Relaxed structures from a DFT study of Cu on In's site at the P core of the 30° Shockley partial in InP (F-43m)

They can include metastable forms and reference structures, such as a clean host or a free molecule. Learned potentials proposed many of the starting structures, and made any amorphous part.

The defect in the dipole's cell (CuIn287P288, net moment 2 μB), relaxed in r2SCAN:
576
Lattice="22.3452 -20.4671 0.9988 21.172 20.4671 -0.9253 0 0 16.707" pbc="T T T"
P 13.006 9.784 -0.402
P 27.514 9.78 -0.254
In 15.432 10.629 -0.276
In 29.908 10.655 -0.341
P 15.466 13.195 -0.253
P 17.895 6.387 -0.225
P 25.143 6.373 -0.191
In 20.312 7.225 -0.189
In 27.545 7.228 -0.248
P 20.286 9.781 -0.206
In 22.699 10.63 -0.201
P 22.703 13.184 -0.162
In 17.892 14.042 -0.175
In 25.11 14.042 -0.196
In 25.211 3.82 -0.126
P 17.965 16.601 -0.084
P 25.137 16.59 -0.111
In 20.393 17.469 -0.06
In 15.832 0.441 0.042
In 22.935 0.41 0.03
In 27.99 -2.991 0.246
P 13.492 -0.469 0.151
In 13.528 -3.02 0.292
P 30.527 -7.243 0.398
P 32.975 -3.754 0.382
In 11.164 -6.521 0.495
In 32.946 -6.341 0.491
P 11.199 -4.005 0.521
P 8.735 -7.275 0.618
In 6.35 -2.971 0.741
In 35.416 -2.935 0.845
In 4.17 0.417 1.048
P 6.53 -0.453 1.055
P 42.95 -0.439 1.092
In 40.556 0.426 1.151
P 35.611 -0.395 1.26
P 4.438 2.969 1.261
In 6.922 3.705 1.404
In 35.928 3.9 1.516
P 6.94 6.305 1.455
P 9.806 -0.503 1.629
P 35.97 6.447 1.556
In 9.356 7.179 1.63
P 11.887 2.931 1.724
P 33.524 3.127 1.693
In 31.144 7.295 1.706
P 31.13 9.838 1.73
In 11.791 10.657 1.67
In 14.288 3.822 1.846
P 14.244 6.381 1.765
P 28.763 6.389 1.832
P 16.654 9.787 1.823
In 26.311 10.633 1.842
In 28.819 3.832 1.901
P 21.526 6.375 1.907
In 16.665 7.227 1.852
In 23.935 7.224 1.898
P 23.905 9.779 1.885
In 19.073 10.632 1.88
P 19.092 13.191 1.917
P 26.308 13.184 1.877
In 21.509 14.045 1.934
P 31.267 -0.458 1.998
P 19.183 2.975 1.957
P 26.426 2.966 1.964
In 21.594 3.82 1.974
P 21.566 16.601 2.025
In 23.98 17.47 2.003
P 24.173 -0.447 2.117
In 12.141 0.403 2.129
In 19.34 0.425 2.138
In 26.569 0.413 2.085
In 21.948 -16.625 2.25
P 16.94 -0.425 2.185
P 19.531 -17.483 2.292
P 22.01 -14.066 2.336
In 24.433 -13.225 2.349
In 21.994 -6.396 2.342
P 21.925 -3.841 2.265
In 17.092 -2.978 2.298
In 24.338 -3 2.275
In 33.51 0.661 2.328
In 17.205 -13.186 2.396
P 24.448 -10.662 2.376
P 17.201 -10.634 2.425
In 19.612 -9.792 2.376
In 26.872 -9.826 2.424
P 26.857 -7.262 2.39
P 19.581 -7.237 2.358
In 14.747 -6.392 2.446
P 14.699 -3.839 2.404
P 29.23 -3.848 2.364
In 31.647 -2.964 2.404
In 29.277 -6.41 2.466
In 9.903 -2.975 2.469
P 31.727 -10.704 2.567
In 12.371 -9.802 2.565
P 12.351 -7.255 2.607
P 34.162 -7.229 2.605
In 7.534 -6.424 2.716
In 36.596 -6.406 2.825
P 7.549 -3.888 2.774
Cu 7.828 0.414 2.774
P 36.659 -3.842 2.913
In 39.109 -3.01 3.012
P 2.966 -0.444 3.11
P 39.368 -0.459 3.228
In 0.589 0.434 3.153
In 36.984 0.381 3.331
P 8.172 2.669 3.43
P 37.101 2.964 3.563
In 10.525 3.681 3.743
P 10.583 6.282 3.732
In 34.775 7.282 3.662
In 32.377 3.992 3.811
P 32.347 6.518 3.797
In 12.99 7.196 3.836
P 13.005 9.776 3.776
In 29.926 10.666 3.834
In 27.556 7.241 3.923
P 27.526 9.794 3.92
In 15.427 10.63 3.901
P 15.456 13.197 3.925
P 15.523 2.972 3.97
P 30.038 2.967 3.973
In 17.946 3.816 4.028
In 25.218 3.822 4.047
P 17.888 6.374 3.952
P 25.154 6.378 3.983
In 20.305 7.223 3.988
P 20.289 9.782 3.969
In 22.703 10.64 3.975
P 22.722 13.199 4.01
In 17.882 14.039 4.007
In 25.132 14.072 3.974
In 30.121 0.39 4.127
P 22.818 2.968 4.07
P 17.945 16.598 4.106
P 25.21 16.629 4.056
In 20.37 17.464 4.122
P 27.736 -0.458 4.209
P 20.584 -0.438 4.212
In 15.633 0.425 4.226
In 22.978 0.416 4.2
P 23.138 -17.477 4.335
In 25.575 -16.637 4.345
In 20.716 -2.99 4.349
P 13.194 -0.427 4.345
In 18.325 -16.624 4.39
P 25.638 -14.072 4.437
In 20.804 -13.21 4.429
P 23.207 -7.248 4.438
In 18.376 -6.391 4.449
P 25.562 -3.855 4.383
P 18.314 -3.838 4.379
In 27.979 -3.003 4.426
P 18.392 -14.062 4.47
In 28.071 -13.239 4.506
P 28.095 -10.669 4.522
P 20.814 -10.65 4.463
In 16.002 -9.79 4.524
In 23.231 -9.807 4.46
P 15.972 -7.241 4.516
In 25.628 -6.414 4.467
P 32.989 -3.737 4.549
In 13.453 -2.974 4.466
P 13.6 -10.645 4.619
In 30.52 -9.813 4.633
P 30.532 -7.234 4.572
In 11.101 -6.325 4.658
In 32.951 -6.326 4.663
P 11.031 -3.737 4.659
P 8.732 -7.252 4.795
P 6.79 -0.332 4.793
In 6.439 -2.887 4.862
In 35.457 -2.978 5.012
In 4.344 0.414 5.122
In 33.593 0.655 5.139
P 42.883 -0.444 5.287
In 40.501 0.43 5.362
P 4.467 2.976 5.416
In 6.939 3.762 5.414
P 35.838 -0.471 5.465
P 6.943 6.341 5.586
In 35.959 3.908 5.667
P 35.981 6.453 5.736
In 9.364 7.189 5.782
In 11.793 10.663 5.841
P 11.84 2.887 5.918
P 33.573 3.105 5.866
P 14.23 6.357 5.946
In 31.142 7.302 5.905
P 31.13 9.843 5.914
In 14.262 3.79 6.033
In 28.816 3.834 6.039
P 28.761 6.392 6.006
In 16.654 7.213 6.026
P 16.65 9.776 5.996
In 26.311 10.632 6.014
P 19.189 2.975 6.129
P 26.425 2.967 6.141
In 21.598 3.821 6.147
P 21.528 6.376 6.08
In 23.937 7.225 6.068
P 23.905 9.78 6.059
In 19.071 10.626 6.054
P 19.097 13.185 6.088
P 26.3 13.184 6.054
In 21.513 14.047 6.102
In 23.992 17.486 6.145
P 31.479 -0.385 6.204
P 21.579 16.604 6.188
P 16.956 -0.433 6.273
P 24.163 -0.448 6.314
In 19.352 0.424 6.268
In 26.554 0.414 6.29
In 21.934 -16.618 6.426
P 19.518 -17.479 6.469
P 22.005 -14.059 6.513
In 24.427 -13.211 6.518
P 19.581 -7.235 6.543
In 21.994 -6.396 6.524
P 14.698 -3.85 6.524
P 21.925 -3.84 6.452
P 29.259 -3.824 6.535
In 17.09 -2.984 6.451
In 24.337 -3 6.457
In 12.088 0.404 6.549
In 17.214 -13.181 6.572
P 17.204 -10.629 6.61
P 24.449 -10.65 6.551
In 19.615 -9.79 6.557
In 26.875 -9.814 6.6
P 26.868 -7.248 6.566
In 14.751 -6.402 6.6
In 29.29 -6.391 6.64
In 31.678 -2.917 6.574
P 31.73 -10.697 6.739
In 12.372 -9.805 6.697
P 12.35 -7.259 6.686
P 34.161 -7.224 6.78
In 7.519 -6.409 6.887
In 9.922 -3.086 6.9
In 36.596 -6.411 7.013
P 7.511 -3.86 6.958
P 36.651 -3.848 7.116
In 7.654 0.434 7.117
In 39.093 -2.997 7.202
P 3.015 -0.422 7.176
In 0.624 0.435 7.27
P 39.316 -0.442 7.456
In 36.937 0.467 7.57
P 8.092 2.948 7.585
P 9.914 -0.617 7.716
P 37.107 3.017 7.751
In 34.766 7.299 7.833
In 10.553 3.728 7.935
P 10.575 6.314 7.907
P 13.007 9.785 7.949
In 32.369 3.908 7.952
P 32.361 6.459 7.969
In 12.992 7.208 8.011
In 29.903 10.663 8.005
P 15.554 2.976 8.143
P 30.009 3.003 8.145
P 17.895 6.388 8.127
In 27.545 7.228 8.098
P 20.286 9.783 8.146
P 27.513 9.781 8.095
In 15.434 10.625 8.077
P 15.469 13.19 8.101
In 30.202 0.46 8.242
P 22.811 2.965 8.248
In 17.964 3.835 8.199
In 25.212 3.821 8.221
P 25.143 6.375 8.16
In 20.312 7.227 8.163
In 22.699 10.632 8.15
P 22.701 13.187 8.188
In 17.895 14.039 8.179
In 25.107 14.044 8.151
P 25.132 16.596 8.232
P 17.97 16.599 8.271
In 20.398 17.47 8.293
P 20.532 -0.433 8.394
P 27.812 -0.438 8.37
In 15.849 0.441 8.384
In 22.936 0.411 8.381
P 23.148 -17.475 8.498
In 25.58 -16.623 8.491
In 20.697 -2.986 8.525
P 13.513 -0.477 8.482
In 18.345 -16.611 8.576
P 25.638 -14.063 8.603
In 20.811 -13.204 8.61
P 20.822 -10.645 8.641
In 23.238 -9.803 8.638
P 23.218 -7.243 8.615
In 18.361 -6.386 8.628
In 25.637 -6.404 8.642
P 18.289 -3.83 8.557
P 25.58 -3.843 8.559
In 13.54 -3.029 8.64
In 27.998 -2.99 8.594
P 18.398 -14.053 8.651
In 28.074 -13.247 8.663
P 28.096 -10.674 8.694
In 15.987 -9.785 8.702
P 15.951 -7.23 8.696
P 30.529 -7.237 8.749
P 32.972 -3.747 8.73
P 13.573 -10.615 8.795
In 30.519 -9.816 8.807
In 11.171 -6.554 8.831
In 32.948 -6.336 8.841
P 11.217 -4.042 8.837
P 8.728 -7.263 8.957
In 6.348 -2.988 9.072
In 35.417 -2.963 9.193
P 6.404 -0.428 9.179
In 4.067 0.462 9.34
P 42.968 -0.439 9.45
In 40.579 0.428 9.515
P 35.661 -0.416 9.621
P 4.41 2.999 9.602
In 6.868 3.819 9.656
P 6.925 6.38 9.781
In 35.964 3.917 9.863
P 35.975 6.46 9.909
P 9.963 -0.628 9.961
In 9.362 7.194 9.97
In 11.795 10.661 10.019
P 11.891 2.922 10.07
P 33.548 3.155 10.07
P 14.244 6.381 10.118
In 31.14 7.303 10.053
P 31.127 9.846 10.078
In 14.298 3.822 10.198
In 28.81 3.84 10.241
P 28.76 6.395 10.183
In 16.667 7.226 10.206
In 23.933 7.226 10.248
P 16.655 9.785 10.177
P 23.904 9.781 10.236
In 19.075 10.631 10.234
In 26.31 10.634 10.191
P 26.305 13.187 10.226
P 19.182 2.975 10.309
P 26.422 2.968 10.315
In 21.593 3.821 10.325
P 21.524 6.376 10.259
P 19.094 13.19 10.271
In 21.51 14.045 10.287
In 23.984 17.469 10.349
P 31.308 -0.45 10.405
In 26.57 0.415 10.433
P 21.57 16.602 10.379
P 16.941 -0.425 10.537
P 24.175 -0.447 10.469
In 12.234 0.41 10.486
In 19.34 0.425 10.489
In 33.549 0.676 10.512
P 19.539 -17.48 10.645
In 21.953 -16.62 10.599
P 21.927 -3.839 10.619
In 24.341 -3 10.629
P 22.013 -14.061 10.69
In 17.214 -13.18 10.749
In 24.433 -13.216 10.698
P 24.45 -10.655 10.729
In 19.616 -9.79 10.731
P 26.861 -7.255 10.743
P 19.582 -7.234 10.712
In 21.996 -6.395 10.696
P 29.239 -3.839 10.718
In 17.095 -2.978 10.651
P 17.204 -10.629 10.779
In 26.874 -9.82 10.774
In 14.747 -6.396 10.798
In 29.282 -6.405 10.818
P 14.701 -3.842 10.757
In 9.955 -3.088 10.819
In 31.664 -2.98 10.77
P 31.728 -10.693 10.918
In 12.372 -9.805 10.917
P 12.35 -7.258 10.959
P 34.165 -7.226 10.956
In 7.531 -6.422 11.063
P 7.552 -3.873 11.117
In 7.811 0.43 11.14
In 36.601 -6.412 11.178
P 36.665 -3.847 11.266
In 39.115 -3.014 11.366
P 2.981 -0.441 11.454
In 0.596 0.433 11.514
P 39.381 -0.461 11.591
In 37.013 0.411 11.679
P 8.133 2.925 11.739
P 37.119 2.981 11.917
In 34.776 7.288 12.016
In 10.591 3.717 12.101
P 10.585 6.305 12.083
P 32.344 6.529 12.147
P 13.007 9.783 12.128
In 32.345 4.009 12.16
In 12.999 7.206 12.19
In 29.922 10.671 12.182
P 15.525 2.971 12.325
P 30.016 2.985 12.326
P 17.887 6.374 12.307
P 25.15 6.38 12.335
In 20.306 7.221 12.342
In 27.55 7.245 12.274
P 20.287 9.779 12.324
P 27.523 9.798 12.272
In 15.431 10.632 12.257
In 22.701 10.634 12.329
P 15.459 13.199 12.281
In 25.127 14.053 12.331
P 22.813 2.968 12.421
In 17.949 3.816 12.383
In 25.21 3.825 12.396
P 22.716 13.192 12.365
In 17.886 14.039 12.362
P 25.192 16.611 12.41
In 22.969 0.416 12.548
In 30.095 0.42 12.488
P 17.951 16.599 12.462
In 20.378 17.464 12.478
P 27.729 -0.458 12.56
P 20.576 -0.439 12.565
In 15.649 0.425 12.589
P 23.137 -17.476 12.69
In 18.35 -16.617 12.747
In 25.563 -16.62 12.699
P 25.566 -3.855 12.738
P 18.312 -3.837 12.735
In 20.714 -2.991 12.702
P 13.211 -0.43 12.716
P 18.397 -14.057 12.826
P 25.633 -14.061 12.793
In 20.812 -13.208 12.786
P 20.817 -10.648 12.818
In 23.236 -9.807 12.817
P 23.21 -7.248 12.793
In 18.374 -6.391 12.804
In 25.632 -6.416 12.823
In 13.465 -2.979 12.825
In 27.983 -3.005 12.781
In 28.062 -13.225 12.865
P 28.093 -10.659 12.878
In 16.001 -9.789 12.879
P 15.969 -7.24 12.872
P 30.531 -7.234 12.927
P 32.987 -3.753 12.911
P 13.596 -10.639 12.977
In 30.52 -9.812 12.988
In 11.107 -6.343 13.022
In 32.952 -6.343 13.02
P 11.046 -3.755 13.036
P 8.728 -7.247 13.144
In 6.434 -2.989 13.255
In 35.447 -2.997 13.357
P 6.739 -0.436 13.355
In 4.302 0.418 13.494
P 42.906 -0.444 13.657
In 40.517 0.43 13.726
In 33.552 0.671 13.663
P 35.793 -0.463 13.766
P 4.45 2.974 13.77
In 6.894 3.798 13.839
P 6.937 6.364 13.949
In 35.972 3.914 14.02
P 35.977 6.456 14.091
In 9.367 7.193 14.146
P 33.563 3.135 14.205
In 11.795 10.661 14.198
P 11.84 2.891 14.279
P 14.23 6.359 14.301
In 31.135 7.311 14.257
P 31.126 9.85 14.263
In 14.268 3.793 14.389
In 28.796 3.847 14.4
P 21.527 6.374 14.435
P 28.754 6.401 14.358
In 16.655 7.214 14.382
In 23.935 7.222 14.424
P 16.65 9.777 14.351
P 23.903 9.776 14.414
In 19.072 10.625 14.41
In 26.309 10.627 14.371
P 19.098 13.185 14.444
P 26.299 13.177 14.412
P 19.188 2.974 14.484
P 26.411 2.968 14.491
In 21.598 3.819 14.502
In 21.515 14.045 14.461
P 21.582 16.603 14.545
In 23.998 17.476 14.514
P 16.954 -0.433 14.641
P 31.43 -0.409 14.551
In 19.35 0.423 14.627
In 26.531 0.415 14.637
P 24.146 -0.451 14.661
P 19.526 -17.479 14.829
In 21.944 -16.621 14.79
P 21.923 -3.842 14.805
In 17.09 -2.984 14.809
In 24.335 -3.003 14.81
P 22.009 -14.062 14.871
In 17.214 -13.181 14.927
In 24.431 -13.214 14.886
P 24.451 -10.653 14.909
In 19.614 -9.791 14.911
P 26.868 -7.256 14.925
P 19.579 -7.236 14.897
In 21.993 -6.398 14.878
P 14.698 -3.848 14.888
P 29.254 -3.827 14.894
In 31.679 -2.948 14.941
In 12.081 0.403 14.914
P 17.202 -10.63 14.963
In 26.879 -9.823 14.967
In 14.75 -6.4 14.958
In 29.289 -6.397 14.998
P 31.73 -10.695 15.094
In 12.369 -9.799 15.059
P 12.347 -7.251 15.06
P 34.162 -7.227 15.137
In 7.525 -6.436 15.257
P 7.52 -3.896 15.348
In 9.917 -3.081 15.271
In 36.594 -6.403 15.366
P 36.644 -3.837 15.469
In 39.09 -2.997 15.552
P 3.058 -0.435 15.578
In 7.652 0.42 15.642
In 0.655 0.427 15.65
P 39.282 -0.438 15.791
In 36.894 0.467 15.93
P 8.09 2.945 15.951
P 9.923 -0.615 16.089
P 37.096 3.016 16.107
In 34.762 7.296 16.194
In 10.554 3.728 16.305
In 32.349 3.914 16.324
P 10.574 6.314 16.265
P 32.353 6.463 16.313
In 12.991 7.208 16.368
P 15.552 2.977 16.499
P 29.991 3.002 16.49
In 30.158 0.459 16.602
P 22.81 2.964 16.603
In 17.962 3.833 16.554
P 20.531 -0.434 16.75
P 27.776 -0.443 16.708
P 23.157 -17.482 16.861
In 18.337 -16.614 16.931
In 25.591 -16.64 16.877
P 18.289 -3.831 16.912
P 25.574 -3.848 16.912
In 20.696 -2.987 16.879
P 18.394 -14.056 17.004
P 25.644 -14.078 16.966
In 20.807 -13.207 16.965
P 20.819 -10.649 16.994
In 23.236 -9.806 16.995
P 23.215 -7.247 16.969
In 18.36 -6.387 16.982
In 25.634 -6.408 16.998
In 28.085 -13.274 17.059
P 28.099 -10.694 17.061
In 15.985 -9.786 17.057
P 15.951 -7.231 17.051
P 13.572 -10.618 17.151
In 30.518 -9.822 17.167
